Simulation summary

When a surface Ti atom (bonded to 5 N, and to N of the adsorbate; 0.1 Å below the adsorbate-free surface's top heavy atom) beside intact adsorbed Hf(NMe2)4 on pristine TiN (100) facet (θ = 0.86 nm⁻²) is calculated with r2SCAN ΔSCF on r2SCAN+rVV10 geometries (remark: its lab check passed, but had no case like this; its calibration, in a metal, may not carry over), the Ti 2p3/2 BE (vs. E_F, one-point calibration to experiment) is 454.63 eV.
When a surface Ti atom (bonded to 8 Si, and to Cl of the adsorbate; 0.1 Å above the adsorbate-free surface's top heavy atom) beside reacted Si2Cl6 (split into Cl2Si2 (on Si and Ti), 3 × Cl (on Ti) and Cl (on Si and Ti)) on clean (001) face of TiSi₂ in the C54 structure (θ = 0.64 nm⁻²) is calculated with PBEsol ΔSCF on r2SCAN+rVV10 geometries (remark: its lab check passed, but had no case like this; the thin slab distorts; the surface is metastable, as it has a lower form; its calibration, in a metal, may not carry over; other products may be lower), the Ti 2p3/2 BE (vs. E_F, one-point calibration to experiment) is 454.13 eV.